DFT results

[r2SCAN+rVV10] KLuZnTe3 (Cmcm, #63): volume = 32 Å³/atom
[r2SCAN+U] NaBi2FeO6 (R3, #146): volume = 13 Å³/atom